Simulation summary

Hf$_{3}$InN [Cmcm], point defect V$_{\mathrm{Hf}}^{0}$ (15-fold site), 30-atom cell, from the pure elements; DFT-r2SCAN; formation energy 2.95 eV
WTiSn$_{2}$S$_{8}$ [C2/m], point defect H$_{\mathrm{i}}^{0}$, 24-atom cell, from the pure elements; r2SCAN+SOC (remark: doubtful: it includes the strain energy of another functional's geometry); formation energy 2.58 eV
PtPdAgGa [P4mm], point defect Ag$_{\mathrm{Pt}}^{0}$, 32-atom cell, from the pure elements; DFT-PBEsol; formation energy 0.81 eV
HfRhPdSn [F-43m], neutral Rh vacancy, 32-atom cell, from the pure elements; DFT-HSE06 (remark: doubtful: it includes the strain energy of another functional's geometry); formation energy 1.83 eV
chalcopyrite silver thioaluminate [I-42d], point defect V$_{\mathrm{Ag}}^{0}$, 40-atom cell, from the pure elements; TM (remark: doubtful: it includes the strain energy of another functional's geometry); formation energy 1.00 eV
ZrNbSb [I4/mmm], point defect Zr$_{\mathrm{Nb}}^{0}$, 30-atom cell, from the pure elements; SevenNet-0 (machine-learned potential); formation energy -0.43 eV
CaIrCoSi$_{2}$ [I-4m2], point defect Ca$_{\mathrm{Ir}}^{0}$, 25-atom cell, from the pure elements; r2SCAN+rVV10; formation energy 4.94 eV
Hf3Sn2Se5Te5 [P1], neutral Te interstitial, 30-atom cell, from the pure elements; OFR2 (remark: doubtful: it includes the strain energy of another functional's geometry); formation energy 1.10 eV
ZrTiFe$_{2}$ [P4/mmm], point defect V$_{\mathrm{Ti}}^{0}$, 32-atom cell, from the pure elements; DFT-HSE06 (remark: doubtful: it includes the strain energy of another functional's geometry); formation energy 4.89 eV
Ta$_{3}$WSe$_{8}$, point defect V$_{\mathrm{Ta}}^{0}$ (site 1 of 3) in a sheet, 36-atom cell, from the pure elements; MS-PBEl (remark: doubtful: it includes the strain energy of another functional's geometry); formation energy 4.91 eV
YbPt2B [P6222], neutral Yb vacancy, 36-atom cell, from the pure elements; rev-vdW-DF2 (remark: doubtful: it includes the strain energy of another functional's geometry); formation energy 4.67 eV
MgAg$_{14}$Al [Amm2], point defect V$_{\mathrm{Ag}}^{0}$ (site 4 of 7), 32-atom cell, from the pure elements; DFT-PBEsol; formation energy 0.89 eV